{"compound": "BEuNaO₃", "space_group": "C2/m", "method": "DFT-r2SCAN", "electrons per atom (filled shells, O 2p)": 5.0, "band centre from the valence band top (filled shells, O 2p) [eV]": -6.40}